- Lu3Os (Pnma, no. 62), r2SCAN-relaxed structure, c < a < b: LAK vF (Fermi-surface average) 2.93 ×10⁵ m/s
- ligand-exchange equilibrium [Pb(H2O)6]²⁺ + C3H4N2 ⇌ [Pb(C3H4N2)(H2O)4]²⁺ + 2 H2O in water, ligand, in any protonation state: pyrazole: ωB97M-V/C-PCM//B3LYP-D4 with no outer waters (remark: the same calculation in ωB97M-V/SMD missed its lab check) log10 of the complex formation constant at 25 °C 0.4
- HfSiO4 (I4_1/amd, no. 141), boron at an interstitial site (B_i): DFT-HSE06 (remark: a lower state may be missing; the host's gap may be too narrow; this method missed its lab check) (+3/+1) charge transition level above the VBM 4.44 eV, (+3/+1) charge transition level below the CBM 2.78 eV, (+1/-1) charge transition level above the VBM 5.22 eV, (+1/-1) charge transition level below the CBM 2.00 eV
- N in place of O at the 180° domain wall on (100) in polar orthorhombic (Pca21) Hf0.5Zr0.5O2, with the tetragonal pattern kept and the polar layers in register, cations ordered in planes that alternate along c, charge -1, defect at (0.25, 0.75, 0.25) of the non-polar parent's cell, 3-fold O site, one defect per 51 Å² of wall: PBEsol on r2SCAN+rVV10 geometries (remark: not checked against measurements; uncorrected for its images' field, which can attract the wall) magnitude of the energy change of the defect from one domain to the other 0.031 eV
- gas-phase reaction Hf(CH3O)3Cp + SiF(OH)(OSiH3)2 → Hf(OSiF(OSiH3)2)(CH3O)3 + CpH, second reactant: a molecular model of a silanol beside a fluoride; surface modeled: silica: r2SCAN-D4//ωB97X-D3(BJ) (remark: not checked against measurements) H(TS) − H(separated reactants) at 298 K on the singlet (S = 0) surface 3.5 kJ mol⁻¹
- transition state 1 in the aqueous-phase Ta–O scission of the Ta2O5 model cluster TaO(OH)2-OTaO(OH)2 by H3PO4, 3 further explicit waters, etchant at 1 mol/L, a path on which the metal first binds the new group; at this point: Ta-O forms: ωB97M-V/SMD//B3LYP-D4 Ta-O Wiberg bond order (bond to the leaving group) 0.90, IAO-derived charge of the tantalum center 2.01 e, IAO-derived partial atomic charge on the O being displaced -0.81 e, Wiberg index for the partially formed Ta-O bond 0.12
- gas-phase ion-pair formation e⁻ + Mo(MeCp)(CO)2 → Mo(MeCp)(CO)⁻ + CO⁺ + e⁻: B2GP-PLYP-D3(BJ)//ωB97X-D3(BJ) (remark: not checked against measurements; a ground state's spin is unsure; spin-contaminated; an electronic state is unsure) thermochemical onset at 0 K 15.59 eV
- an isolated pair of neutral Cu and Cd atoms, lowest electronic state found, positive if the Cd end is positive: scalar-relativistic r2SCAN dipole moment at a separation of 1.3 Å 0.37 D, dipole moment at a separation of 1.4 Å 0.40 D, dipole moment at a separation of 1.5 Å 0.42 D, dipole moment at a separation of 1.6 Å 0.43 D, dipole moment at a separation of 1.8 Å 0.45 D, dipole moment at a separation of 2 Å 0.51 D
- gas-phase dissociative ionization e⁻ + Ti(C5Me5)(OMe)2 → Ti(C5Me5)(OMe) + OCH3⁺ (rearranged) + 2 e⁻: B2GP-PLYP-D3(BJ)//ωB97X-D3(BJ) (remark: not checked against measurements) thermochemical onset at 0 K 11.76 eV
- H3PO4-promoted Si–N hydrolysis of the silicon nitride model cluster SiF3-NHSiH3 in water, 3 additional explicit water molecules, 1 M etchant, associative mechanism: ωB97M-V/SMD//B3LYP-D4 (remark: this method missed its lab check) relative Gibbs energy of intermediate 4 (adduct, 25 °C, separated reactants taken as zero) -31.8 kJ mol⁻¹, Gibbs free energy at 25 °C of the fifth transition structure (breaking Si–O bond) referenced to the infinitely separated reactants 6.2 kJ mol⁻¹, relative Gibbs energy of intermediate 5 (adduct, 25 °C, separated reactants = 0) -9.3 kJ mol⁻¹, Gibbs free energy change from the separated reactants to the product complex at 25 °C -17.8 kJ mol⁻¹
- gas-phase ion-pair formation e⁻ + AlMe2(SMe) → AlMe(SMe)⁺ + CH3⁻ + e⁻: CCSD(T)//ωB97X-D3(BJ) (remark: not checked against measurements) thermochemical onset at 0 K 9.97 eV
- Si2N2O (Cmc2_1, no. 36), nitrogen vacancy (V_N), charge -1, atom: N with 3 Si at 1.70 to 1.93 Å, 2.8 Å from the defect: PBEsol ΔSCF on r2SCAN geometries (remark: such values missed their lab check) ΔEB(N 1s) relative to the perfect crystal -1.49 eV
- Ru(EtCp)2 adsorbed on Ru(0001) precovered with 5.0 O per nm², 1.59 nm² surface supercell: RPBE//rev-vdW-DF2 (remark: the same calculation in rev-vdW-DF2 missed its lab check on clean surfaces) adsorption energy (negative values indicate binding) 0.76 eV, shift in adsorption energy vs. the clean surface (positive if weaker) 0.19 eV
- pristine m-WO3(001), ordered monolayer of the alcohol C18H38O (R-OH → RO* + H*, R = octadecyl, H* on a surface anion), coverage 3.69 molecules nm⁻², 2 per surface cell: rev-vdW-DF2 (remark: this kind of calculation missed its lab check; such tilts were far too large; protons moved, so the layer isn't quite the equation's product) mean chain tilt from the substrate normal 49 deg
- amorphous multicomponent oxide with In, Ga and Zn cations in a mole ratio of 2:2:1, O atom (bonded to 1 In, 1 Ga and 1 Zn; 3.86 Å from the defect) at interstitial H (charge +1; as a hydroxyl; nearest metals Ga at 2.4 Å, In at 2.5 Å, Ga at 2.5 Å, Zn at 2.6 Å and Ga at 2.9 Å): DFT-r2SCAN (remark: such values missed their lab check; a learned potential made the glass) ¹⁷O quadrupolar coupling constant C_Q 4.87 MHz, electric field gradient asymmetry parameter 0.39
- the gas-phase dissociative ionization e⁻ + RuCpH → RuCp + H⁺ + 2 e⁻: ωB97M-V//ωB97X-D3(BJ) (remark: not checked against measurements) thermochemical onset at 0 K 16.61 eV